Calculated properties

| crystal | symmetry | theory | average DOS within approximately ±0.2 eV of the Fermi level [states/eV per atom] | spin polarization near EF [%] | largest atomic spin magnetic moment [μ_B] |
|---|---|---|---|---|---|
| CoAgCu6 | P2/m, #10 | HSE12s | 0.236 | -11.89 | 2.044 |